Computed values

Formula  Space group  Case  Theory  Remark  Result
amorphous SiO₂ with 4.1 OH per 100 Å² of surface  -  reaction Ru(tmm)(CO)3 → Ru(tmm)(CO)2* + CO (Ru(tmm)(CO)3 = tricarbonyl(trimethylenemethane)ruthenium) at a full inhibitor layer of benzotriazole (bound by benzotriazole + OH* → C6H4N3* + H2O; 2.1 per nm²), less one molecule per cell,, 10 Pa gas pressure, 1.45 nm² cell  transition-state theory on ωB97M-V//r²SCAN+rVV10  not checked against measurements; a lower path may exist; from a constrained structure, not a true saddle; one patch of a glass that a learned potential made; the reference layer relaxed to a lower form; the slab has a lower form; with estimated vibrations  log10 of the net rate per site in s⁻¹, ignoring competing reactions (150 °C) -17.0; log10 of the net rate per site in s⁻¹, ignoring competing reactions (250 °C) -14.1; log10 of the net rate per site in s⁻¹, ignoring competing reactions (350 °C) -12.1
initially bare Ru(0001), after adsorbing 23.8 O per nm²  -  reaction O(g) → O(surface), 0.76 nm² cell  RPBE//r²SCAN+rVV10  r2SCAN+rVV10 missed its lab check; a rebuilt layer, which a real surface needn't reach; r2SCAN+rVV10's magnetism here may be an artefact  mean reaction energy (from zero up to this coverage) -4.15 eV
copper  Fm3̄m  free-standing (111) slab, 2.27 nm thick,, 11 monolayers  PBEsol on rescaled r²SCAN geometries  not checked against measurements  excess energy over the bulk crystal (0 K) 0.100 eV/atom; excess energy per nominal surface area (0 K) 1.61 J/m²
the gas-phase reaction InH2Et → InH3 + C2H4  -  -  ωB97M-V//PBE0-D3(BJ)  not checked against measurements  activation enthalpy at 298 K (one step) 145.9 kJ/mol; Gibbs energy of activation at 298 K and 1 bar (one step) 152 kJ/mol; Gibbs energy of activation at 500 K and 1 bar (one step) 155 kJ/mol; Gibbs energy of activation at 700 K and 1 bar (one step) 157 kJ/mol
ordered Ga₀.₁₂₅Al₀.₈₇₅N  Cm  magnesium-on-aluminum substitution (MgAl), ordered compound, not a random alloy, Wyckoff site 2a, 4 × N at d_avg = 1.90 Å  r²SCAN with HSE06 band edges + a polaron self-interaction correction  may be too deep; the host's gap may be too narrow; this method missed its lab check  transition level above valence band (0/-1) 0.99 eV; transition level below conduction band (0/-1) 4.24 eV
substrate-free ultrathin HfO₂ film (polar orthorhombic Pmn21 parent phase, (110) orientation, 5 cation layers)  -  Miller indices referred to a 3.4 × 5.1 × 3.8 Å cell, NH substituted for O, 2 per 47 Å² surface cell on each side  one-shot HSE06 on r²SCAN+rVV10 orbitals and geometries  this method missed its lab check; sensitive to the arrangement of H; the k-mesh can miss a band edge  ionisation energy (from the bulk band edge, mean of both faces) 6.98 eV
wurtzite AlN co-doped with Zn (12.5% of cation sites) and Si (12.5% of cation sites)  -  fully relaxed Al₃₆Zn₆Si₆N₄₈ supercell, one special quasi-random structure  DFT (LDA)  -  static permittivity perpendicular to c (at fixed strain) 8.70; static permittivity along c (at fixed strain) 10.06
amorphous In-Ga-Zn oxide (In:Ga:Zn = 1:4:1)  -  O atom (bonded to 2 In and 1 Ga; 3.23 Å from the defect) at interstitial H (charge -1; as a hydroxyl; nearest metals Ga at 2.4 Å, Zn at 2.6 Å, In at 2.8 Å, In at 2.9 Å and Ga at 3.2 Å)  DFT (r2SCAN)  such values missed their lab check; a learned potential made the glass; metals trap two of the electrons, and in HSE06 such forms are almost never as stable as charge +1  quadrupole coupling C_Q of ¹⁷O 5.09 MHz; field-gradient asymmetry η 0.45
bixbyite diindium trioxide  Ia3̄  nitrogen-on-oxygen substitution (NO), defect charge -1, C1 point symmetry  RPBE at r²SCAN's lattice  -  mean distance from N to 4 In neighbours (for the defect's N) 2.132 Å
second transition state of Si-N bond breaking during aqueous etching of SiCN with H₃PO₄ (modeled by the Si(CH₂SiH₃)(OH)₂-NHSiH₃ cluster)  -  3 further explicit waters, etchant at 1 mol/L, associative path; at this point: Si-N breaks  ωB97M-V/SMD//B3LYP-D4  -  Si-N Wiberg bond order (bond to the leaving group) 0.25; intrinsic atomic orbital charge on the central Si 1.77 e; intrinsic atomic orbital charge on the leaving N -0.96 e
an O vacancy in amorphous In-Ga oxide (In:Ga = 1:5)  -  180-atom sample no. 1, Fermi level at the conduction band minimum, against ½O2  HISS  a learned potential made the glass; not checked against measurements  lowest formation energy plus long-range migration barrier (charge +2) 5.60 eV
non-polar orthorhombic (Pbcn) Hf0.5Zr0.5O2 with W on 12.5% of the cation sites and compensating vacancies on 6.25% of the cation sites  -  stress-free, one quasi-random Zr14Hf12W4O64 cell  DFT-PBEsol  not checked against measurements  shortest edge of the pseudocubic cell 4.976 Å; middle edge of the pseudocubic cell 5.112 Å; longest edge of the pseudocubic cell 5.410 Å